ordinary Ga–O bond near the interface between the Al2O3 film and the Al0.25Ga0.75N(0001) surface, 0.1 Å into the amorphous Al2O3 from interface 1, the Ga face, (0001), of Al0.25Ga0.75N against Al2O3, total charge 0, reaction: Ga-O + H2 → Ga-H + H-O
functional: r2SCAN + transition-state theory with a kT/h prefactor
remark: one path at one site in one model; not checked against measurements
log10 of the zero-point-corrected forward rate per second (at 125 °C): 0.0
log10 of the zero-point-corrected forward rate per second (at 400 °C): 5.5
log10 of the zero-point-corrected reverse rate per second (at 125 °C): 7.3
log10 of the zero-point-corrected reverse rate per second (at 400 °C): 9.8

undercoordinated C atom with three Si neighbours near the interface of 4H-SiC/SiO2 on the polar faces of the 4H-SiC, 0.8 Å into the 4H-SiC from interface 2, the C face, (000-1), of 4H-SiC against SiO2, total charge 0, reaction: C-H + HCl → C-Cl + H2
functional: HSE06 + transition-state theory with a kT/h prefactor
remark: one path at one site in one model; the reactants have a lower arrangement; not checked against measurements
log10 of the zero-point-corrected forward rate per second (at 125 °C): -61.1
log10 of the zero-point-corrected forward rate per second (at 400 °C): -30.6

(Si2Ga)≡N• dangling bond near the Si3N4/polar Al0.25Ga0.75N interfaces, 1.4 Å into the amorphous Si3N4 from interface 1, the metal face, (0001), of Al0.25Ga0.75N against Si3N4, total charge 0, reaction: N-H → bare N + H on a nearby anion
functional: HISS + transition-state theory with a kT/h prefactor
remark: one path at one site in one model; a route with other bond changes is lower; not checked against measurements
log10 of the zero-point-corrected forward rate per second (at 125 °C): -4.1
log10 of the zero-point-corrected forward rate per second (at 400 °C): 3.1
log10 of the zero-point-corrected reverse rate per second (at 125 °C): 8.5
log10 of the zero-point-corrected reverse rate per second (at 400 °C): 10.6